{"formula": "Hf1 Ni1 Ru1 Si2", "sg": "I4̄m2", "xc": "PBEsol", "density of states within about 0.2 eV of the Fermi level [states/eV per atom]": 0.456, "Drude plasma energy (mean over directions) [eV]": 4.660, "Drude plasma energy (in the basal plane) [eV]": 3.983, "Drude plasma energy (along c) [eV]": 5.781, "resistivity times mean free path, ρλ (mean over directions) [10⁻¹⁶ Ω m²]": 12.41, "resistivity times mean free path, ρλ (in the basal plane) [10⁻¹⁶ Ω m²]": 15.86}
{"formula": "Co1 Ni1 Si1", "sg": "Amm2", "case": "constrained to the PtNiSi lattice", "xc": "LDA", "density of states within about 0.2 eV of the Fermi level [states/eV per atom]": 1.030, "spin polarisation near the Fermi level [%]": -55.03, "largest spin moment on one atom [μB]": 1.284}